First-principles data

Formula; Case; Method; Remark; Result
otherwise H-covered 4H-SiC(000-1) with bilayer steps; "reaction C3H8(g) → CH(CH3)2* + H* (dissociative adsorption; CH(CH3)2 goes to the Si atom and H to the C atom) at an atom of a step's edge and the lower terrace's nearest (bare Si and bare C), 2.62 nm² cell"; r2SCAN+rVV10; -; "product-state bond length of the newly formed C–Si bond 1.98 angstrom; product-state bond length of the newly formed H–C bond 1.09 angstrom"
α-cristobalite SiO2(101) with 4.9 F atoms per nm²; ligand transfer F* + AlCl(CH3)2 → CH3* + AlFCl(CH3), which hands CH3 to a top Si atom (originally bonded to 3 O and 1 F), surface area of 1.63 nm² per cell; r2SCAN+rVV10; -; length of the C–Si bond formed in the reaction, in the product geometry 1.83 angstrom
otherwise clean silicon (001)-(2×1) surface; "reaction Al(CH3)2* → AlCH3* + CH3* (decomposition of an adsorbed fragment; the group's CH3 moves to a surface Si atom that is three or more bonds from its site, and its Al atom bonds to a surface Si atom that is two bonds from its site) at the two atoms of one dimer (Si-Al(CH3)2 and Si-CH3), A = 2.36 nm² per surface cell"; r2SCAN+rVV10; "a state with two lone dangling bonds may have a lower, spin-polarized form; the surface rearranged as it relaxed"; "product-state bond length of the newly formed C–Si bond 1.88 angstrom; product-state bond length of the newly formed Al–Si bond 2.47 angstrom"